BaTeS2O8 (space group C2/m) / DFT-r2SCAN (remark: has imaginary modes) / lowest phonon frequency ω_min (imaginary shown as negative) -43 cm-1 / upper limit of the phonon spectrum 1288 cm-1 / frequency of the uppermost LO branch as q → 0 1288 cm-1
barium zincate (BaZnO2) (space group No. 33) / DFT-r2SCAN (remark: has imaginary modes) / lowest phonon frequency ω_min (imaginary shown as negative) -15 cm-1 / upper limit of the phonon spectrum 596 cm-1 / frequency of the uppermost LO branch as q → 0 596 cm-1
Ag3 Al2 La1 (space group No. 191) / DFT-r2SCAN (remark: has imaginary modes) / lowest phonon frequency ω_min (imaginary shown as negative) -17 cm-1 / upper limit of the phonon spectrum 288 cm-1
HfSn2F8 (space group C2/m) / r2SCAN+rVV10 (remark: has imaginary modes) / lowest phonon frequency ω_min (imaginary shown as negative) -20 cm-1 / upper limit of the phonon spectrum 606 cm-1
Ca2 Mo1 O6 Ta1 (space group No. 12) / r2SCAN+U (remark: has imaginary modes) / lowest phonon frequency ω_min (imaginary shown as negative) -121 cm-1 / upper limit of the phonon spectrum 835 cm-1
Au1 La2 O4 (space group No. 64) / DFT-r2SCAN (remark: has imaginary modes) / lowest phonon frequency ω_min (imaginary shown as negative) -63 cm-1
Ba3 O9 Ti2 V1 (space group No. 12) / r2SCAN+U (remark: has imaginary modes) / lowest phonon frequency ω_min (imaginary shown as negative) -113 cm-1 / upper limit of the phonon spectrum 759 cm-1 / frequency of the uppermost LO branch as q → 0 744 cm-1
O6 Sb1 Sc1 Ta1 (space group No. 102) / DFT-r2SCAN (remark: has imaginary modes) / lowest phonon frequency ω_min (imaginary shown as negative) -548 cm-1
Mg2 N4 Ti1 Zr1 (space group No. 10) / DFT-r2SCAN (remark: has imaginary modes) / lowest phonon frequency ω_min (imaginary shown as negative) -189 cm-1 / upper limit of the phonon spectrum 709 cm-1
strontium titanate (SrTiO3) (space group No. 99) / DFT-r2SCAN (remark: has imaginary modes) / lowest phonon frequency ω_min (imaginary shown as negative) -56 cm-1 / upper limit of the phonon spectrum 843 cm-1 / frequency of the uppermost LO branch as q → 0 781 cm-1
F11 Nb2 Sr1 (space group No. 72) / DFT-r2SCAN (remark: has imaginary modes) / lowest phonon frequency ω_min (imaginary shown as negative) -43 cm-1
BaMgF4 (space group Cmcm) / DFT-r2SCAN (remark: has imaginary modes) / lowest phonon frequency ω_min (imaginary shown as negative) -72 cm-1 / upper limit of the phonon spectrum 611 cm-1 / frequency of the uppermost LO branch as q → 0 611 cm-1